Computed values

Sn3PtS5Se3 (space group Pm), Te on the S site (TeS) (site 1 of 5), on 1 of 10 sublattice sites by optB88-vdW (remark: doubtful: it includes the strain energy of another functional's geometry) -> ΔE_sub 0.9 eV
HfSnTe4 (space group P3m1), Bi on the Te site (BiTe) (site 3 of 4), on 1 of 16 sublattice sites by rVV10 (remark: doubtful: it includes the strain energy of another functional's geometry) -> ΔE_sub 1.6 eV
alpha-Li3N, S on the N site (SN), on 1 of 8 sublattice sites by SevenNet-0 (machine-learned potential) -> ΔE_sub -1.9 eV
YSc4AlN6 (space group Pm), Pb on the Sc site (PbSc) (site 4 of 4), on 1 of 16 sublattice sites by DFT (PBEsol) (remark: doubtful: it relaxed to a cell whose proportions differ from the given one's by over 8%) -> ΔE_sub 6.9 eV
1T-SnSe2 (space group P-3m1), Zn on the Sn site (ZnSn), on 1 of 9 sublattice sites by r2SCAN+rVV10 -> ΔE_sub 1.6 eV
trigonal Na3InCl6, S on the Cl site (SCl), on 1 of 24 sublattice sites by vdW-DF2 (remark: doubtful: it includes the strain energy of another functional's geometry) -> ΔE_sub 2.6 eV
HfNi2Si2 (space group P4/nmm), Zr on the Hf site (ZrHf), on 1 of 8 sublattice sites by WC (remark: doubtful: it includes the strain energy of another functional's geometry) -> ΔE_sub -0.3 eV
AgTl2AsSe4 (space group P1), Pb on the Ag site (PbAg), on 1 of 4 sublattice sites by MS0 (remark: doubtful: it includes the strain energy of another functional's geometry) -> ΔE_sub 0.3 eV
TaAs (space group I41md), Nb substituting for Ta, 1 in 18 by SevenNet-l3i5+D3(BJ) (machine-learned potential) -> ΔE_sub -0.3 eV
Mn2Fe5Co (space group I4/mmm), Al on the Co site (AlCo), on 1 of 4 sublattice sites by DFT (PBEsol) -> ΔE_sub -1.0 eV
LaRu4B4 (space group P42/n), Ca on the La site (CaLa), on 1 of 4 sublattice sites by r2SCAN+SOC (remark: doubtful: it includes the strain energy of another functional's geometry) -> ΔE_sub 1.1 eV
Cu2PS4 (space group I-42m), Se on the P site (SeP), on 1 of 8 sublattice sites by MS0 (remark: doubtful: it includes the strain energy of another functional's geometry) -> ΔE_sub 2.7 eV
beta-Nb2C (space group P-31m), As substituting for Nb, 1 in 18 by rev-vdW-DF2 (remark: doubtful: it includes the strain energy of another functional's geometry) -> ΔE_sub 3.5 eV
Hf2IrSi2 (space group C2/m), Al on the Si site (AlSi), on 1 of 12 sublattice sites by DFT (PBEsol) -> ΔE_sub 0.9 eV
FeGe2 (space group I4/mcm), Cr on the Fe site (CrFe), on 1 of 8 sublattice sites by PET-OMat-S (machine-learned potential) -> ΔE_sub 0.5 eV
BaCaZnSb2 (space group Cmc21), Ge on the Sb site (GeSb) (8-fold site), on 1 of 12 sublattice sites by DFT (r2SCAN) (remark: doubtful) -> ΔE_sub 1.4 eV